Calculated properties

formula  case  theory  length of the forming H–I bond [Å]  Mayer bond order of the incipient H···I bond
saddle point for the gas-phase Ti(OH)I$_3$ + H$_2$O → Ti(OH)$_2$I$_2$ + HI protonolysis reaction  singlet reaction channel  ωB97X-D3(BJ)  1.80  0.64